First-principles data

Formula	System	Method	Remark	W 4f7/2 binding energy (referenced to the Fermi level, calibrated to one measured line) [eV]	W 4f7/2 binding energy shift relative to the substrate peak [eV]
adsorbate-free W(110)	surface W atom (bonded to H and 10 W; level with the adsorbate-free surface's top heavy atom; one of 2 alike) beside reacted SiH(NMe2)3 (split into C6H18N3Si (on W) and H (on W)), coverage = 0.88/nm2	PBEsol ΔSCF on r2SCAN+rVV10 geometries	its lab check passed, but had no case like this; other products may be lower	31.15	-0.24